| Crystal | Space group | System | Method | Remark | Result |
|---|---|---|---|---|---|
| solid Ni(C12H28NP2Te)2 (C12H28NP2Te has SMILES CC(C)P(N=P([Te-])(C(C)C)C(C)C)C(C)C) | - | molecular crystal in the P-1 structure, primitive cell of 1 formula unit | PBE0-D4//rev-vdW-DF2 | the same calculation in rev-vdW-DF2 missed its lab check on differences between like compounds | E_sub (no ZPE or thermal corrections) 169.2 kJ/mol; molar enthalpy of sublimation at T = 298 K 165.8 kJ/mol; D4 vdW part of the vibrationless sublimation energy 197.6 kJ/mol |
| Rh | No. 225 | substrate-free layer, 0.66 nm thick, parallel to the (111) plane, 3 layers of atoms, upper face decorated with ordered nitrogen adatoms at an areal density of 8 nm⁻² | RPBE on rescaled r²SCAN geometries | functionals differ widely on its moments | Fermi-level DOS normalized per conductor atom 1.74 states/(eV atom) |